Calculated properties

## cubic InP (F-43m), complex of tin at the indium position and a hydrogen interstitial, lowest formation energy configuration for each q
HSE results
remark: the pair may not be bound
relaxation volume (charge +2, Fermi level at the valence band top): 17.0 Å³
relaxation volume (charge +2, Fermi level at the conduction band bottom): 45.4 Å³
slope of the formation energy with tensile biaxial strain in the (001) plane (charge +2, Fermi level at the valence band top, minimum over orientations): -82 meV/%
slope of the formation energy with tensile biaxial strain in the (001) plane (charge +2, Fermi level at the valence band top, maximum over orientations): -62 meV/%
slope of the formation energy with tensile strain under uniaxial stress along [110] (charge +2, Fermi level at the valence band top, minimum over orientations): -57 meV/%
slope of the formation energy with tensile strain under uniaxial stress along [110] (charge +2, Fermi level at the valence band top, maximum over orientations): -22 meV/%

## substitutionally Sn-doped MgZnO2 (Pmc21, 12.5% of Zn sites, 2.6×10²¹ cm⁻³), ordered alloy, periodic dopants in charge state q = 0, undoped lattice parameters from r2SCAN, w/o SOC
LAK on r²SCAN geometries results
remark: not checked against measurements; the host is distorted throughout the cell
band velocity relative to the undoped band's (corrected for the array's band folding, conduction band, at the level that one electron per dopant would reach): 0.78
spectral weight kept by the unfolded band (conduction band, at the level that one electron per dopant would reach): 74 %
share of the band on Sn (conduction band, at the level that one electron per dopant would reach): 10 %
share of the band on the replaced atom before doping (conduction band, at the level that one electron per dopant would reach): 4.0 %

## w-AlN, nickel at the aluminum position, charge -1, spin 1, about Cs symmetry, nucleus: Al with 4 N at 1.84 to 1.91 Å, 3.09 Å from the atom with the most spin, mean of 2 alike
HSE results
quadrupole coupling eQVzz/h of ²⁷Al: -4.55 MHz
field-gradient asymmetry η: 0.40
net spin on the atom (in its Voronoi cell): 0.003 electrons
net s spin on the atom (in its PAW sphere): 0.001 electrons
net p spin on the atom (in its PAW sphere): 0.001 electrons
net d spin on the atom (in its PAW sphere): 0.001 electrons

## a free-standing (001) film of 4 cation layers cut from polar orthorhombic (Pca21) Hf0.5Zr0.5O2, polar axis c, Hf and Zr in alternate planes, with 2 H2O taken up on each face per 26 Å² cell
one-shot HSE06 on r²SCAN+rVV10 orbitals and geometries results
remark: this method missed its lab check; it may have no barrier to the lower form; sensitive to the arrangement of H; only metastable; the k-mesh can miss a band edge
ionisation energy (from the bulk band edge, polarization's positive face): 5.55 eV
ionisation energy (from the bulk band edge, polarization's negative face): 6.12 eV

## indium gallium zinc oxide InGaZnO4 (P2/m), complex of lithium at the zinc position and silicon at the gallium position, ordered cations, spin moment of 1 μB in the +1 charge state and 0 μB in the 0 charge state
DD-r²SCAN + one-dimensional multiphonon theory with HSE06 coupling results
remark: from an extrapolated curve; such values missed their lab check badly, and real capture can be far faster
direct multiphonon capture cross-section at 300 K (hole capture at charge 0): 4.2e-16 cm²

## surface reaction of adsorbed H2O with adsorbed I, giving adsorbed HI and OH, on the mixed Sc/Si-terminated (010) face of ScSi with axes ordered c < a < b
rev-vdW-DF2 results
O-H distance in the transition state (breaking bond): 2.74 Å
H-I distance in the transition state (forming bond): 1.68 Å
magnitude of the transition state's imaginary frequency (rigid slab): 43 cm-1
net Bader charge on the adsorbate in the transition state: -0.88 e
zero-point correction to the forward barrier: -0.13 eV

## SiH3CH3(a) → SiH2CH3(a) + H(a) on Si-terminated NbSi2(10-12) predosed to a coverage of 16.3 F atoms/nm², supercell area of 1.53 nm²
rev-vdW-DF2 results
remark: this method missed its lab check on clean surfaces' barriers; the surface itself rearranges; it may split as it lands; the layer has a lower arrangement that the search missed; the layer rearranges into a higher form than its reference, and a lower one may exist; may include a further rebuilding of the surface
activation barrier from the adsorbed reactant: 1.53 eV

## Sb monomer at an A step (square microfacet) on Au(111)
transition-state theory on PBEsol with r²SCAN+rVV10's prefactor results
remark: the same calculation in r2SCAN+rVV10 missed its lab check on barriers; only a scale, as the barrier is under 3 kT
rate per path of hopping on the terrace (400 °C): 1.5e+11 s⁻¹

## amorphous In-Ga-O with In:Ga = 1:2, In atom (bonded to 4 O; to 5 O without the defect; 2.53 Å from the defect) at an O vacancy (charge 0; the missing O was bonded to 2 In and 1 Ga; nearest metals In at 1.8 Å, Ga at 1.8 Å, In at 2.5 Å, Ga at 3.6 Å and Ga at 3.6 Å)
HSE06 on r²SCAN geometries results
remark: such values missed their lab check, which had only other elements; a learned potential made the glass
quadrupole coupling C_Q of ¹¹⁵In: -360 MHz

## O interstitial near the amorphous SiO2/amorphous InGaZnO4 interface, 4.7 Å inside amorphous InGaZnO4 from interface 1, 1×Ga + 1×In + 1×O bonding in charge state +2, 2×Ga + 2×In in charge state -2
r²SCAN results
remark: one site in one model; the glass itself may hold the carrier; the defect moves or rebonds away from this site; its depth differs with its charge; the same calculation in HSE06 missed its lab check
transition level above valence band of amorphous InGaZnO4 (+2/0): 0.10 eV

## gaseous Rh(EtCp)(C2H4), name: (ethylcyclopentadienyl)(ethylene)rhodium
G0W0@ωB97X-D3(BJ)//ωB97X-D3(BJ) results
remark: not checked against measurements
binding energy of occupied level 7 (counted from the highest, with levels of like energy grouped): 12.2 eV
binding energy of occupied level 8 (counted from the highest, with levels of like energy grouped): 12.4 eV
binding energy of occupied level 9 (counted from the highest, with levels of like energy grouped): 12.8 eV
binding energy of occupied level 10 (counted from the highest, with levels of like energy grouped): 13.3 eV
binding energy of occupied level 11 (counted from the highest, with levels of like energy grouped): 13.6 eV
binding energy of occupied level 12 (counted from the highest, with levels of like energy grouped): 14.1 eV

## reaction Al(N(CH3)2)2Cl* → Al(N(CH3)2)Cl* + N(CH3)2* on Al/Cu-terminated η2-CuAl(001) (axes b < c < a)
rev-vdW-DF2 results
remark: the barrier may be too low, as DFT didn't follow the whole path
Al-N distance in the transition state (breaking bond): 2.73 Å
magnitude of the transition state's imaginary frequency (rigid slab): 66 cm-1
net Bader charge on the adsorbate in the transition state: -0.68 e
zero-point correction to the forward barrier: -0.07 eV

## α-cristobalite SiO2(101) with a single-silanol density of 4.9 nm⁻², reaction O-H* + GaCl3 → O-GaCl2* + HCl (first ligand exchange), cell area 1.63 nm²
HSE06-D3(BJ)//r²SCAN+rVV10 with a ωB97M-V cluster correction results
remark: r2SCAN+rVV10 missed its lab check on barriers
activation barrier (from the adsorbed state): 0.90 eV
transition-state energy (relative to the separated reactants): -0.44 eV
reverse barrier (from the adsorbed products): 0.51 eV

## single Cl-for-O substitution in an amorphous oxide with cation composition In:Ga:Zn = 1:3:2, per-site values, averaged
HSE results
remark: a learned potential made the glass; not checked against measurements; a lower hop is often missed; one hop doesn't show how mobile it is
lowest single-hop barrier (charge +1, Cl moves to another place): 1.41 eV

## tantalum silicide TaSi2 (P6_222), free-standing (0001) nanofilm (thickness 1.31 nm), number of atomic layers N = 6
PBEsol + non-self-consistent spin-orbit coupling on rescaled r²SCAN geometries results
density of states at the Fermi level: 0.682 states/(eV atom)

## one-electron reductive loss of H2O from aqueous [WO2F2(H2O)2] giving [WOF2(OH)2]⁻
ωB97M-V/C-PCM//B3LYP-D4 with no outer waters and a literature proton hydration energy results
remark: the same calculation in ωB97M-V/SMD missed its lab check
standard reduction potential vs SHE: -0.28 V